compound  space group  method  ΔHf [eV per atom]
AlCaCu  P-62m  DFT (r2SCAN)  -0.2